DFT results

| Crystal | Symmetry | Method | Spin moment of Mn [μB] | measured |
|---|---|---|---|---|
| manganese aluminate spinel | Fd-3m, cubic | vdW-DF3-opt2 | 3.84 | ordered moment = 3.3 μB (spinel, for Mn, neutron diffraction) |